According to PBE0-D3(BJ)/SMD//B3LYP-D4 with no outer waters, the aqueous conversion of [Ca(H2PO4)(H2O)7]⁺ (dodecahedral, singlet, ligand bound by 1 phosphoryl O, protonated at phosphoryl O ×2) to [Ca(H2PO4)(H2O)5]⁺ (octahedral, singlet, ligand bound by 1 phosphoryl O, protonated at phosphoryl O ×2) (balanced by liquid water; ligand, in any protonation state: phosphate) (remark: not checked against measurements) has a change in standard Gibbs free energy at 25 °C of -5.4 kJ mol⁻¹.